Calculated properties

| formula | space group | system | theory | result |
|---|---|---|---|---|
| BPTa2 (11-20) surface | P63/mmc, No. 194 | 5.0 Å thick film | DFT (r2SCAN) | work function 4.4 eV |
| MoN3Ti2 | P4/mmm, No. 123 | - | vdW-DF-C09 | theoretical band gap 0.0 eV |
| V2AlC MAX phase | P63/mmc | Bi substituting for V, 1 in 16 | DFT (PBEsol) | substitution energy 6.3 eV |
| L10 CoNi | P4/mmm | (110) surface, 6.9 Å film | DFT (PBEsol) | surface energy 2.8 J/m² |